{"formula": "Mo3Se4Te4W", "sg": "#25", "case": "tantalum replacing molybdenum (TaMo) (site 3 of 3), substituted fraction x = 1/6", "xc": "HSE12", "theoretical largest energy gap near the Fermi level [eV]": 0.531, "net spin magnetisation per cell [μB]": 1, "largest single-site spin moment (m_max) [μB]": 0.413}
{"formula": "Al4As2GaSb3", "sg": "#119", "case": "zinc replacing gallium (ZnGa), substituted fraction x = 1/5", "xc": "DFT-HSE06", "theoretical largest energy gap near the Fermi level [eV]": 1.713, "theoretical E_gap (HOMO-LUMO) [eV]": 0.000}
{"formula": "Cu5Sc", "sg": "#191", "case": "zinc replacing copper (ZnCu) (6-fold site), substituted fraction x = 1/30", "xc": "DFT-r2SCAN", "mean density of states in a window of roughly ±0.4 eV centred on EF [states/eV per atom]": 0.541}
{"formula": "wolframite InTaO4", "sg": "P2/c", "case": "Y substituting for In, 1 in 4", "xc": "vdW-DF3-opt1", "ΔE_sub [eV]": -5.43}
{"formula": "Br3FrRb2", "sg": "#164", "case": "neutral francium antisite on the rubidium site (FrRb), 24-atom supercell", "xc": "DFT-HSE06", "theoretical largest energy gap near the Fermi level [eV]": 5.183, "theoretical E_gap (HOMO-LUMO) [eV]": 5.183}
{"formula": "CeAgAs2", "sg": "P4/nmm", "case": "(100) surface, 6.1 Å film", "xc": "DFT (LDA)", "remark": "doubtful: it includes the strain energy of another functional's geometry", "surface energy γ [J m⁻²]": 1.45}
{"formula": "CuIr", "sg": "#12", "case": "(100) facet, 4.3 Å thick film", "xc": "DFT-r2SCAN", "surface energy γ [J m⁻²]": 1.95}
{"formula": "Fe4MnTi", "sg": "#216", "case": "neutral vacancy on the iron sublattice (VFe), relative to the pure elements, supercell of 24 atoms", "xc": "DFT-r2SCAN", "remark": "doubtful", "formation energy E_f [eV]": 2.11}